DFT results

When a freestanding AlN thin film with (10-10) orientation and 6 cation layers derived from the wurtzite structure (P63mc) (3×2 cell with bare faces: 1 In substituted for Al, 92 Å² cell, dopant layer = 2nd cation layer from the surface) is calculated with r2SCAN on r2SCAN+rVV10 geometries (remark: the same calculation in r2SCAN+rVV10 missed its lab check), the In segregation energy relative to the film centre, negative when favourable is -0.140 eV per In.